Simulation summary

1. tetragonal NaNbO2S [P4/mmm], external pressure of 5 GPa: optB88-vdW (remark: doubtful) directional harmonic mean hole mass ⟨1/m_h*⟩⁻¹ 0.413 m_0